DFT results

Within r2SCAN meta-GGA, MnPd6In in Cmmm is found to have a calculated bandgap of 0.00 eV. Within optB88-vdW, ordered Cd$_{0.6}$Hg$_{0.4}$Se$_{0.8}$Te$_{0.2}$ in R3m, no. 160 is found to have a calculated bandgap of 0.00 eV.